Calculated properties

[DFT (PBEsol)] nickel thallium sulfide (Ni₂TlS₂), (101) surface slab, thickness of about 7 Å, with substitution of the outermost S by O: N(E) within ~0.2 eV of EF = 0.936 states/eV per atom, spin polarization near EF = -32.67 %, largest local magnetic moment (spin contribution) = 0.276 μ_B